Q: What does PBEsol on r2SCAN+rVV10 geometries give for a t-ZrO2 (101) slab in vacuum (P42/nmc, 5 cation layers) (orientation given for a 3.6 × 3.6 × 5.2 Å bulk cell, each surface carrying 4 adsorbed H2O per 45 Å²) (remark: the same calculation in r2SCAN+rVV10 missed its lab check)?
A: The surface formation energy (mean of both faces, relative to the crystal and free H2O at 0 K) is -0.3 J/m² and the adsorption energy per H2O relative to the bare film (negative if favorable) is -1.084 eV.

Q: What does r2SCAN+rVV10 give for a free-standing (100) slab of polar orthorhombic (Pca21) Hf0.5Zr0.5O2 with 5 cation layers (c-axis polarization, alternating hafnium and zirconium planes, uncovered surfaces) (remark: not checked against measurements)?
A: The surface formation energy (mean of both faces) is 1.9 J/m², the energy with respect to the bulk monoclinic (P21/c) phase is 630.0 meV per cation, the E_rel of the parent crystal (reference: bulk monoclinic P21/c) is 38.7 meV per cation and the electron potential energy in vacuum outside the positive polar surface minus that outside the negative one is -0.13 eV.

Task: estimate the r2SCAN on r2SCAN+rVV10 geometries result for a free-standing (001) slab of polar orthorhombic (Pca21) HfO2 with 6 cation layers (polarization along c, per 26 Å² cell: 2 H2O on each side, 1 H⁺ removed from the positive side and added to the negative side) (remark: not checked against measurements).
Answer: surface formation energy (mean of both faces, relative to the crystal and free H2O at 0 K) -0.2 J/m², E_form from bulk monoclinic P21/c and free molecular H2O at 0 K 0.2 meV per cation and E_rel of the parent crystal (reference: bulk monoclinic P21/c) 61.7 meV per cation

Q: What does RPBE//rev-vdW-DF2 give for the (211) surface of CuAl2 [I4/mcm] (outer planes as cut: Al/Cu/Cu/Al at depths of 0.0/0.2/1.4/1.6 Å, axes: 6.0 × 6.0 × 4.9 Å) (remark: not checked against measurements; the surface reconstructs far from this termination)?
A: The surface formation energy (at mid-range chemical potentials) is 1.4 J/m².

Q: What does r2SCAN+rVV10 on rescaled PBEsol geometries give for cubic W(310) surface [#229] (unreconstructed (110) vicinal) (remark: not checked against measurements)?
A: The surface formation energy is 4.4 J/m².
Experimentally, W (bcc, Im-3m) has a mean surface energy of 2.8 J/m².

Q: What does one-shot HSE06 on r2SCAN+rVV10 orbitals and geometries give for a freestanding (001)-oriented rutile TiO2 (P42/mnm) film 5 cation layers thick (clean slab) (remark: not checked against measurements)?
A: The surface formation energy (mean of both faces) is 1.7 J/m².

Task: estimate the r2SCAN+rVV10 result for an unsupported (001) nanosheet of 6 cation layers taken from the θ polymorph of Al2O3 (C2/m) (indexed on a 11.8 × 2.9 × 5.6 Å cell, 2×1 cell, with 1 × (O added as a peroxide) on each face per 34 Å² cell) (remark: not checked against measurements).
Answer: surface formation energy (mean of both faces, relative to the crystal and free O2 at 0 K) 2.0 J/m², excess energy over the bulk corundum-type α phase (space group R-3c) and isolated O2 at 0 K 431.4 meV per cation, energy of the crystal that it was cut from relative to the bulk α (corundum, R-3c) phase 76.9 meV per cation, ΔE per O added as peroxide (from bare film + O2, ΔE < 0 favourable) -1.564 eV, magnitude of the vacuum-level step across the film 0.00 eV and ionization energy shift with respect to the bare film (referenced to the bulk band edge, average of both faces) -0.55 eV